r2SCAN gives zinc-blende ZnS [F-43m] (partner: Ag(001)) an adhesion work on the Ag(001) surface (r2SCAN meta-GGA) of 0.40 J/m2, a ratio of work of adhesion to work of cohesion for the interface with Ag(001) (DFT-r2SCAN) of 0.20 and a r2SCAN interface energy with Ag(001) of 1.15 J/m2.
r2SCAN+rVV10 predicts that the NiAs(10-10)/CaS(100) interface (remark: this method failed a lab check: work of separation) has an ideal work of separation of 0.473 J/m2.
r2SCAN+rVV10 with HSE06 band edges predicts that monolayer PbBi2Te4 stacked on monolayer antimonene (remark: unreliable, as it has next to no gap; this method failed a lab check: barrier for holes) has a valence band offset E_v(antimonene) − E_v(PbBi2Te4) of 0.616 eV.
r2SCAN+rVV10 gives the BaF2(111)/InGaZnO4(11-20) interface an ideal work of separation of 0.939 J/m2, a d_min (film–substrate) of 1.99 angstrom and an interfacial dipole shift of -1.09 eV.